Computed values

We ran optPBE-vdW on the neutral boron interstitial (B$_{\mathrm{i}}$) in MgYSc$_{2}$Cu$_{4}$ (R$\bar{3}$m, rhombohedral) (simulation box of 32 atoms) and found that its average DOS within approximately ±0.4 eV of the Fermi level is 0.661 states/eV per atom.

When a neutral iridium-on-zirconium antisite (Ir$_{\mathrm{Zr}}$) in ZrIr$_{2}$Pd (P4/mmm, tetragonal) (simulation box of 32 atoms) is calculated with r²SCAN-L, the average DOS within approximately ±0.4 eV of the Fermi level is 0.887 states/eV per atom.

When In substituting for Nb in NbRh (P4/mmm) (12.5% In) is calculated with r²SCAN, the average DOS within approximately ±0.4 eV of the Fermi level is 0.754 states/eV per atom.

When strontium substituting for barium (Sr$_{\mathrm{Ba}}$) in BaCa$_{2}$Au$_{2}$ (Cmc2$_{1}$, orthorhombic) (1 of 6 replaced) is calculated with BLYP, the average DOS within approximately ±0.4 eV of the Fermi level is 0.672 states/eV per atom.